DFT results

At the r2SCAN+rVV10 level, lone Ni atom on a free-standing 1H-MoS2 sheet, one layer thick, with Re substituting for one Mo (saddle-point geometry for through-sheet diffusion) shows a minimum Ni–S distance of 2.35 Å and a deformation energy of the sheet of 2.70 eV.